{"compound": "solid Al2Cu2(OiPr)10", "system": "molecular crystal, space group P21/c, 2 formula units per primitive cell, an ordered model of a disordered crystal", "method": "rev-vdW-DF2", "shortest intermolecular Al-C contact [Å]": 4.35}